{"formula": "Ta(110) slab, initially bare, with Cl surface coverage of 4.3 atoms per square nanometre", "case": "0.92 nm² cell", "xc": "r²SCAN+rVV10", "Bader charge state (average net charge) of newly added Cl attached to 3 Ta [e]": -0.73, "mean bonded Cl-Ta interatomic distance, added Cl attached to 3 Ta [angstrom]": 2.573}
{"formula": "homogeneous gas-phase protolytic reaction between Ta(CH3O)2F3 and CH3OH producing Ta(CH3O)3F2 and HF", "xc": "collision-limit rate theory on r²SCAN-D4//ωB97X-D3(BJ)", "remark": "the same calculation in ωB97M-V missed its lab check on rates; no saddle was found, and the real rate may be far lower", "base-10 logarithm of an upper limit to the limiting high-pressure rate constant k∞ in cm³ molecule⁻¹ s⁻¹ at 100 °C": -14.5, "base-10 logarithm of an upper limit to the limiting high-pressure rate constant k∞ in cm³ molecule⁻¹ s⁻¹ at 200 °C": -13.7, "base-10 logarithm of an upper limit to the limiting high-pressure rate constant k∞ in cm³ molecule⁻¹ s⁻¹ at 300 °C": -13.1, "base-10 logarithm of an upper limit to the limiting high-pressure rate constant k∞ in cm³ molecule⁻¹ s⁻¹ at 400 °C": -12.7}